Computed values

Formula	System	Functional	Remark	Result
bare Co(0001)	surface Co atom (bonded to 9 Co, and to B of the adsorbate; level with the adsorbate-free surface's top heavy atom) beside the adsorbed product of the step BH3 → BH2* + H*, coverage 1.19 per nm²	RPBE ΔSCF on r2SCAN+rVV10 geometries	its lab check passed, but had no case like this; its calibration, in a metal, may not carry over; the product may have lower forms; about the mean of a spin-split line	binding energy of the Co 2p3/2 photoemission line (zero at the Fermi level, calibrated using one measured line) 778.21 eV
bare, unpassivated (0001) surface of the α polymorph of Al₂O₃	Co atom (bonded to 5 C and Co) of intact adsorbed dicobalt hexacarbonyl tert-butylacetylene, adsorption density 0.73 nm⁻²	HSE06 ΔSCF on r2SCAN+rVV10 geometries	its lab check passed, but had no case like this; its calibration, in a metal, may not carry over; a bond of the surface opens; less sure for a transition metal in a compound	binding energy E_b of the cobalt 2p3/2 level with respect to the vacuum level of the surface without adsorbates (calibrated to one measured line) 786.66 eV